fluorinated α-Al2O3 (0001) surface with 15.3 bridging F/nm², after uptake of 2.9 HF/nm², 1.37 nm² supercell
functional: r2SCAN+rVV10
remark: a rebuilt layer, which a real surface needn't reach; from a provisional projection
mean ICOHP of the intact back bonds to O before the modification (surface Al bonded to 1 F of the added atoms): -4.61 eV
mean ICOHP of the intact back bonds to O after the modification (surface Al bonded to 1 F of the added atoms): -4.77 eV